Computed values

1. hexagonal Fe4MnTa (P63mc, no. 186), Hf_Ta defect, doped with 16.7% hafnium: DFT-PBEsol density of states within about 0.4 eV of the Fermi level 1.206 states/eV per atom, spin polarisation near the Fermi level -6.37 %, net spin moment of the cell 47.18 μB, largest spin moment on one atom 3.045 μB
2. orthorhombic MoRe2O9 (Cmmm, no. 65), N_O defect (site 4 of 4), substituted fraction x = 1/18: DFT-PBEsol density of states within about 0.4 eV of the Fermi level 0.229 states/eV per atom